We ran r²SCAN with semicore states on an O atom (bonded to 1 In, 1 Ga and 1 Zn at 1.82 to 2.18 Å) in a-InGaZnO$_4$ at a low density of 5.53 g/cm³ (quenched, defect-free, sample ID 8) (remark: such values missed their lab check; a learned potential made the glass) and found that its quadrupole coupling C_Q of ¹⁷O is 4.43 MHz.